DFT (r2SCAN) run on Sn2BiYO7 (Imma) finished: volume = 13 Å^3/atom
r2SCAN+rVV10 run on ε-gallium(II) telluride (P-6m2) finished: stiffness coefficient c11 = 80.9 GPa, stiffness coefficient c12 = 21.5 GPa, stiffness coefficient c13 = 9.6 GPa, stiffness coefficient c33 = 27.8 GPa, stiffness coefficient c44 = 9.5 GPa
r2SCAN+U run on W2Mg4O9 (C2/c) finished: Bader volume averaged over Mg sites = 4.7 Å3, Bader volume averaged over W sites = 9.9 Å3, Bader volume averaged over O sites = 13.5 Å3
DFT (r2SCAN) run on AgGa4Al (C2/c) finished: C_abs/V of a small sphere in water (400–700 nm) = 5.4 μm²/μm³, C_abs/V of a small sphere in water (700–1350 nm) = 1.4 μm²/μm³